{"compound": "pyrite-type palladium pernitride", "space_group": "Pa-3, No. 205", "system": "Rh on the Pd site, 1/8 substitution", "method": "DFT (PBEsol)", "calculated electronic gap between occupied and empty levels [eV]": 0.000}
{"compound": "keatite (silicon dioxide)", "space_group": "P4₃2₁2, No. 96", "system": "Yb on the Si site (site 1 of 2), 1/12 substitution", "method": "HSE06 hybrid DFT", "calculated electronic gap between occupied and empty levels [eV]": 0.000, "net spin magnetization integrated over the cell [μ_B]": 2, "maximum atom-resolved spin moment [μ_B]": 0.999}
{"compound": "titanite-type CaGe₂O₅", "space_group": "C2/c, No. 15", "system": "P on the Ge site (6-fold site), 1/8 substitution", "method": "HSE06 hybrid DFT", "calculated electronic gap between occupied and empty levels [eV]": 0.000}
{"compound": "palladium diselenide", "space_group": "Pbca, No. 61", "system": "Ag on the Pd site, 1/8 substitution", "method": "vdW-DF2", "calculated electronic gap between occupied and empty levels [eV]": 0.000}
{"compound": "MgVO₃", "space_group": "Cmcm, No. 63", "method": "HSEsol", "calculated electronic gap between occupied and empty levels [eV]": 3.917, "maximum atom-resolved spin moment [μ_B]": 0.776}
{"compound": "YZnAsO", "space_group": "R-3m, No. 166", "system": "neutral As monovacancy, 32-atom simulation cell", "method": "r2SCAN+D3(BJ)", "remark": "doubtful: the moment doesn't fit the electron count, so bands are partly filled on this k-mesh", "calculated electronic gap between occupied and empty levels [eV]": 0.000}
{"compound": "LiNbO3-type magnesium metatitanate", "system": "Ru on the Ti site, 1/8 substitution", "method": "DFT (PBEsol)", "calculated electronic gap between occupied and empty levels [eV]": 0.000}
{"compound": "InAlAsSb", "space_group": "Cm", "method": "DFT-LDA", "calculated electronic gap between occupied and empty levels [eV]": 0.070}
{"compound": "Fr₂NaTlF₆", "space_group": "Fm-3m, No. 225", "system": "O on the F site, doped with 4.17% oxygen", "method": "r2SCAN0", "calculated electronic gap between occupied and empty levels [eV]": 5.178, "net spin magnetization integrated over the cell [μ_B]": 1, "maximum atom-resolved spin moment [μ_B]": 0.786}
{"compound": "ZrWMoS₆", "system": "neutral Mo-on-S antisite (next to 2 Mo and 1 W) in a sheet, 27-atom simulation cell", "method": "HISS", "calculated electronic gap between occupied and empty levels [eV]": 0.357}
{"compound": "wolframite-type MgMoO4", "space_group": "P2/c", "system": "Ag substituting for Mo, 1 in 4", "method": "MN15", "calculated electronic gap between occupied and empty levels [eV]": 2.785, "net spin magnetization integrated over the cell [μ_B]": 1, "maximum atom-resolved spin moment [μ_B]": 0.570}
{"compound": "ReO3-type tungstic oxide", "system": "Cu on the W site, doped with 12.5% copper", "method": "HSE06 hybrid DFT", "remark": "doubtful: the moment doesn't fit the electron count, so bands are partly filled on this k-mesh", "calculated electronic gap between occupied and empty levels [eV]": 0.000, "net spin magnetization integrated over the cell [μ_B]": 0.750, "maximum atom-resolved spin moment [μ_B]": 0.075}
{"compound": "InGa₄AlSb₆", "space_group": "Pm, No. 6", "system": "neutral Sb-on-Ga antisite (site 2 of 4), 24-atom simulation cell", "method": "r2SCAN+D4", "calculated electronic gap between occupied and empty levels [eV]": 0.000}
{"compound": "CdHg3STe3", "space_group": "Pmm2", "system": "Ag substituting for Cd, 1 in 4", "method": "HSE06 hybrid DFT", "calculated electronic gap between occupied and empty levels [eV]": 0.000}
{"compound": "In₂SnMoO₈", "space_group": "Cmmm, No. 65", "system": "neutral In monovacancy, 24-atom simulation cell", "method": "DSH", "calculated electronic gap between occupied and empty levels [eV]": 2.592, "net spin magnetization integrated over the cell [μ_B]": 3, "maximum atom-resolved spin moment [μ_B]": 0.702}
{"compound": "ordered Ge₀.₃₁₂₅Si₀.₆₈₇₅", "space_group": "P3m1, No. 156", "system": "neutral Ge monovacancy (site 2 of 5), 64-atom simulation cell", "method": "DFT (PBEsol)", "calculated electronic gap between occupied and empty levels [eV]": 0.000}
{"compound": "TiNbF₆", "space_group": "Fm-3m, No. 225", "system": "neutral interstitial Ti, 32-atom simulation cell", "method": "DFT (PBEsol)", "calculated electronic gap between occupied and empty levels [eV]": 0.000}
{"compound": "KRhO2", "space_group": "R-3m", "system": "N substituting for O, 12.5% N", "method": "TASK", "calculated electronic gap between occupied and empty levels [eV]": 0.387}
{"compound": "perovskite YTiO3", "space_group": "Pnma", "system": "Cl substituting for O (5-fold site), 1 in 24", "method": "r2SCAN meta-GGA", "calculated electronic gap between occupied and empty levels [eV]": 0.000}
{"compound": "Cu₂HgSnTe₄", "space_group": "I-42m, No. 121", "system": "I on the Te site, 1/16 substitution", "method": "HSE06 hybrid DFT", "calculated electronic gap between occupied and empty levels [eV]": 0.000}
{"compound": "LiCa2TcH6", "space_group": "Fm-3m", "system": "neutral H vacancy, 40-atom cell", "method": "DFT (PBEsol)", "calculated electronic gap between occupied and empty levels [eV]": 0.403}
{"compound": "MgPbSn2Te4", "space_group": "P2/m", "system": "Sb substituting for Sn (site 1 of 2), 1 in 8", "method": "HSE06 hybrid DFT", "calculated electronic gap between occupied and empty levels [eV]": 0.000}
{"compound": "BC8 silicon", "system": "Nb substitutional, 1/64 substitution", "method": "HSE06 hybrid DFT", "calculated electronic gap between occupied and empty levels [eV]": 0.000}
{"compound": "In2Al2AsSb3", "space_group": "P3m1", "system": "neutral Al vacancy (next to 1 As and 3 Sb), 32-atom cell", "method": "PBEsol0", "calculated electronic gap between occupied and empty levels [eV]": 0.000}
{"compound": "Pb7S2Se2Te3", "space_group": "C2/m", "system": "neutral Te vacancy (site 2 of 2), 42-atom cell", "method": "HISS", "calculated electronic gap between occupied and empty levels [eV]": 0.544}
{"compound": "ordered In₀.₈Al₀.₂Sb", "space_group": "I-4, No. 82", "method": "rVV10", "calculated electronic gap between occupied and empty levels [eV]": 0.000}
{"compound": "M'-type gadolinium tantalate", "system": "Co on the Ta site, 1/4 substitution", "method": "HSE06 hybrid DFT", "calculated electronic gap between occupied and empty levels [eV]": 2.000, "net spin magnetization integrated over the cell [μ_B]": 30, "maximum atom-resolved spin moment [μ_B]": 6.936}
{"compound": "Ge₇C", "space_group": "Imm2, No. 44", "system": "Sb on the Ge site (site 5 of 7), 1/28 substitution", "method": "r2SCAN meta-GGA", "calculated electronic gap between occupied and empty levels [eV]": 0.000}
{"compound": "half-Heusler lithium zinc arsenide", "space_group": "F-43m, No. 216", "system": "neutral interstitial As, 48-atom simulation cell", "method": "r2SCAN meta-GGA", "calculated electronic gap between occupied and empty levels [eV]": 0.111}
{"compound": "PtGeTe", "space_group": "P213", "system": "neutral Ge interstitial, 24-atom cell", "method": "DFT (PBEsol)", "calculated electronic gap between occupied and empty levels [eV]": 0.000}
{"compound": "Ga₆P₄SbAs", "space_group": "C222, No. 21", "system": "neutral P-on-Ga antisite (next to 4 P), 48-atom simulation cell", "method": "DFT (PBEsol)", "calculated electronic gap between occupied and empty levels [eV]": 0.109}
{"compound": "Si₃Ge₂Sn", "space_group": "Pmm2, No. 25", "system": "neutral Sn-on-Ge antisite (next to 4 Si), 24-atom simulation cell", "method": "DFT (PBEsol)", "calculated electronic gap between occupied and empty levels [eV]": 0.000}